Crystal; Space group; Case; Method; Remark; Result
NO on Rh(111) in the presence of preadsorbed acac (1.9 ligands/nm²); -; 1.57 nm² cell, acac: acetylacetonate; RPBE//rev-vdW-DF2; the same calculation in rev-vdW-DF2 missed its lab check on clean surfaces; chemisorption or physisorption energy (negative if bound) -1.94 eV
rutile SnO2; P42/mnm; Co on Sn's site, charge -1, spin 2, about D2h symmetry, nucleus: Sn with 6 O at 2.03 to 2.09 Å, 3.68 Å from the atom with the most spin, mean of 4 alike; HSE06; the isotropic part lacks core polarization; "smallest-magnitude principal value of the ¹¹⁹Sn hyperfine tensor -0.84 MHz; intermediate-magnitude principal component of the tin-119 hyperfine interaction -1.53 MHz; largest-magnitude principal value of the ¹¹⁹Sn hyperfine tensor -4.32 MHz"
hydroxylated α-Al2O3(0001) termination with 15.3 μ-OH/nm²; -; "surface O atom (bonded to 2 Al, and to Ni of the adsorbate; accepting an H bond from O; 0.1 Å below the adsorbate-free surface's top heavy atom) beside the adsorbed product of the step O-H* + NiCp2 → O-Ni(C5H5)* + CpH, coverage 0.73 per nm²"; r2SCAN on r2SCAN+rVV10 geometries; the product may have lower forms; "ground-state Bader charge of O -1.50 e; Bader charge of O with the core hole (hole charge included) -0.88 e"
S adsorbed on clean Mo(211), coverage 8.3 nm⁻²; -; reaction H2S(g) → S(surface) + H2(g), 0.97 nm² cell; RPBE//r2SCAN+rVV10; "r2SCAN+rVV10 missed its lab check; a rebuilt layer, which a real surface needn't reach; r2SCAN+rVV10's magnetism here may be an artefact"; mean reaction energy between zero coverage and this coverage -2.03 eV
non-crystalline In–Ga–Zn oxide with [In]:[Ga]:[Zn] = 1:2:1; -; O atom (bonded to 1 In and 3 Ga at 1.93 to 2.26 Å), defect-free, quenched sample 6; r2SCAN with semicore states; "such values missed their lab check; a learned potential made the glass"; electric quadrupole coupling constant C_Q of the O-17 nucleus 2.16 MHz
hydroxylated α-cristobalite SiO2(101) (single silanols, 4.9 OH/nm²); -; "surface O atom (bonded to Si; accepting an H bond from F; 0.1 Å above the adsorbate-free surface's top heavy atom) beside reacted atomic F (turned into HF (with H from the slab, with no bond to the surface)), coverage 0.61 per nm²"; r2SCAN+rVV10; other products may be lower; "r(O-Si) 1.67 Å; r(H···A) as hydrogen-bond acceptor from F–H 1.53 Å"
MFM capacitor at 0 V (ferroelectric: Pca21 HfO2 (001), both electrodes: Si-terminated NiSi2 (001)); -; 8 cation planes thick, fluorite-type NiSi2 strained to fit the film, abrupt single-domain model, polarization counted from cubic fluorite; LDA on r2SCAN+rVV10 geometries; "the same calculation in r2SCAN+rVV10 missed its lab check; the electrode is strained by up to 6.7%; an electrode reconstructed; includes any change in the interface's bonding"; Φ_n(P away from electrode) − Φ_n(P toward electrode) 0.06 eV
hydroxyl-covered monoclinic HfO2(001) with a bridging OH density of 7.6 × 10¹⁴ cm⁻²; -; "surface Hf atom (bonded to 6 O, and to C of the adsorbate; 1.1 Å below the adsorbate-free surface's top heavy atom) beside intact adsorbed CO, coverage 0.95 per nm²"; r2SCAN ΔSCF on r2SCAN+rVV10 geometries; "its lab check passed, but had no case like this; less sure for a transition metal in a compound"; "XPS chemical shift of Hf 4f7/2 from the substrate component 0.04 eV; Hf 4f7/2 CLS in the initial-state approximation, relative to the substrate peak -0.17 eV; Hf 4f7/2 XPS shift due to final-state effects, measured from the substrate's own peak 0.21 eV"
zinc-blende GaAs; F-43m; Zr on Ga's site, charge 0, spin 1/2, about D2 symmetry, nucleus: As with 3 Ga at 2.44 to 2.45 Å and 1 Zr at 2.61 Å, 2.61 Å from the atom with the most spin, mean of 4 alike; DD-PBE0 on HSE06 geometries; the isotropic part lacks core polarization; "isotropic hyperfine coupling to arsenic-75 -37.0 MHz; b(⁷⁵As) (anisotropic hf term, A∥ = a + 2b) -2.32 MHz"
monocation [Fe(C3H3O4)(H2O)5]⁺ in water solution; -; "octahedral, quintet, ligand bound by 1 carboxyl O, protonated at carboxyl O; ligand, in any protonation state: malonate"; B3LYP-D4/C-PCM with 12 explicit outer waters; -; "⟨r(Fe–O_carboxyl)⟩ 2.085 Å; average iron–water bond length 2.181 Å; number of hydrogen bonds donated to outer-sphere water molecules 9; number of HOH···solute hydrogen bonds from the outer waters 5"
cubic Ga3AlP4; No. 215; Ta-for-Al substitution (Ta_Al), an ordered alloy; r2SCAN with HSE06 band edges; "spin-orbit coupling matters here, and is left out; less sure for a partly filled d or f shell"; "charge-state transition level (2+/+) referenced to the VBM 0.48 eV; charge-state transition level (2+/+) under the CBM 1.80 eV; charge-state transition level (+/0) referenced to the VBM 0.95 eV; charge-state transition level (+/0) under the CBM 1.33 eV"
polar Pca2_1 HfO2(111) slab between the (0001) faces of two ruthenium electrodes shorted together; -; 6 cation planes thick, hcp Ru strained to fit the film, abrupt single-domain model, polarization counted from cubic fluorite, with 1 O added for each outermost cation at its top interface, polarized toward the top interface; PBEsol on r2SCAN+rVV10 geometries; not checked against measurements; shift in the top-electrode electron injection barrier, referenced to the stoichiometric interface 0.64 eV
gaseous Co(CF3)(CO)3; -; name: tricarbonyl(trifluoromethyl)cobalt; binary-encounter-Bethe (BEB) theory on Hartree-Fock orbitals with an ωB97M-V threshold; "not checked against measurements; its ionization threshold is unsure; a ground state's spin is unsure"; "maximum total EI cross section 14.7 Å²; E(σ_max) for electron-impact ionization 115 eV"
non-crystalline In–Ga–Zn oxide with [In]:[Ga]:[Zn] = 1:4:1; -; "O atom (bonded to 2 Ga and 1 Zn; 3.59 Å from the defect) at interstitial H (charge -1; as H on metal; nearest metals Ga at 1.7 Å, Zn at 1.9 Å, Zn at 2.6 Å, Ga at 3.1 Å and Ga at 3.3 Å)"; r2SCAN; "not checked against measurements; a learned potential made the glass; usually not the lowest form at this charge; without the cell's charged background, about 0.2 eV higher per unit of positive charge; with the core hole its sign may differ"; "O 1s XPS binding energy shift (initial-state approximation) referenced to the mean of all O sites in the defect-free film 0.23 eV; initial-state O 1s core-level shift (CLS) from the same atom's binding energy in the pristine structure 0.00 eV"
Si(100)-(2×1):Br with one Br on each dimer atom; -; "etch step (*Si)2SiBr2 + Cl(g) → (*Si)SiBr2Cl + *Si• (Cl• breaking the Si-Si back bond; once the site has reacted with 1 Br2), 1.18 nm² cell"; r2SCAN+rVV10; "not checked against measurements; includes the strain of a crowded layer; one ligand starts as a bridge to another atom; other bonds change too; without the halogen atom's spin-orbit coupling"; reaction energy from the separated reactants to the product -2.16 eV
PtAl2; Fm-3m; P trapped at a vacancy of Pt, P next to 8 Al, including the vacancy's formation, P taken from PH3 with release of H2, removed Pt referred to the pure element; r2SCAN+rVV10 on rescaled r2SCAN geometries; not checked against measurements; "solution energy without ZPE correction 1.00 eV; solution energy E_sol with r²SCAN ZPE 0.81 eV"